First-principles data

orthorhombic SrFeN₂ (strontium iron nitride) (Cmce) was studied in PET-OMat-S (machine-learned potential), where its E_form equals -0.55 eV atom⁻¹. monoclinic Pb₅S₂SeTe₂ (C2/m) was studied in HSE, where its E_form equals -0.51 eV atom⁻¹.